Within LDA, monoclinic P21/c HfO$_{2}$ with 6.25% cation-site Bi doping and 1.56% of O sites vacant for charge compensation (no applied stress, one SQS realization with cell contents Hf$_{30}$Bi$_{2}$O$_{63}$) (remark: not checked against measurements) is found to have a mean optical permittivity of 5.12. P21/c monoclinic ZrO$_{2}$ with 6.25% La and 3.12% Si cation-site substitution and 1.56% compensating O-site vacancies (no applied stress, one SQS realization with cell contents Zr$_{29}$La$_{2}$SiO$_{63}$) was studied in r2SCAN (remark: not checked against measurements), where its mean optical permittivity equals 4.71. Within LDA, germanium-doped ZrO$_{2}$ in the monoclinic P21/c structure (12.5% of cation sites, layer-by-layer filling of adjoining cation planes perpendicular to the ferroelectric phase's a axis) (no applied stress or strain, modeled with a Zr$_{28}$Ge$_{4}$O$_{64}$ cell) (remark: not checked against measurements) is found to have a mean optical permittivity of 5.26. P42/nmc tetragonal HfO$_{2}$ containing 12.5% lutetium and 12.5% tantalum on the metal sites (no applied stress, one SQS realization with cell contents Hf$_{24}$Lu$_{4}$Ta$_{4}$O$_{64}$) was studied in r²SCAN+rVV10 (remark: not checked against measurements; the tetragonal cell is distorted, and is tetragonal only on average), where its mean optical permittivity equals 4.78.